DFT results

ReGa₄ [Im3̄m, #229] | r²SCAN | unscreened plasma frequency 4.10 eV | RMS Fermi velocity 5.87 ×10⁵ m/s | figure of merit ρ0λ 18.2 ×10⁻¹⁶ Ω m²
Hf₃Pd₁₂Zn [P4/mmm, #123] | r²SCAN | unscreened plasma frequency 3.33 eV | RMS Fermi velocity 4.12 ×10⁵ m/s | figure of merit ρ0λ 23.2 ×10⁻¹⁶ Ω m² | min. plasma freq. 2.22 eV | highest plasma frequency ωp in any direction 3.77 eV | best-axis ρλ 18.8 ×10⁻¹⁶ Ω m²
Pd₆Zn₅As [Immm, #71] | r²SCAN | unscreened plasma frequency 4.60 eV | RMS Fermi velocity 5.97 ×10⁵ m/s | figure of merit ρ0λ 14.6 ×10⁻¹⁶ Ω m² | min. plasma freq. 3.32 eV | highest plasma frequency ωp in any direction 5.28 eV | best-axis ρλ 11.3 ×10⁻¹⁶ Ω m²
ScRhGa₂ [Cmcm, #63] | r²SCAN | unscreened plasma frequency 4.91 eV | RMS Fermi velocity 5.20 ×10⁵ m/s | figure of merit ρ0λ 11.2 ×10⁻¹⁶ Ω m² | min. plasma freq. 4.65 eV | highest plasma frequency ωp in any direction 5.39 eV | best-axis ρλ 9.50 ×10⁻¹⁶ Ω m²
Sr₂Ag₃AuZn₄ [P4̄m2, #115] | r²SCAN | unscreened plasma frequency 5.39 eV | RMS Fermi velocity 7.47 ×10⁵ m/s | figure of merit ρ0λ 13.4 ×10⁻¹⁶ Ω m² | min. plasma freq. 4.31 eV | highest plasma frequency ωp in any direction 5.86 eV | best-axis ρλ 11.2 ×10⁻¹⁶ Ω m²
LaY2Ir9 [R-3m] | r²SCAN | unscreened plasma frequency 3.04 eV | RMS Fermi velocity 2.54 ×10⁵ m/s | figure of merit ρ0λ 14.5 ×10⁻¹⁶ Ω m² | min. plasma freq. 2.95 eV | highest plasma frequency ωp in any direction 3.23 eV | best-axis ρλ 13.9 ×10⁻¹⁶ Ω m²
LaScZnAl [F4̄3m, #216] | r²SCAN | unscreened plasma frequency 3.31 eV | RMS Fermi velocity 3.80 ×10⁵ m/s | figure of merit ρ0λ 18.5 ×10⁻¹⁶ Ω m²
La₃Mg [Pm3̄m, #221] | r²SCAN | unscreened plasma frequency 4.00 eV | RMS Fermi velocity 4.38 ×10⁵ m/s | figure of merit ρ0λ 14.0 ×10⁻¹⁶ Ω m²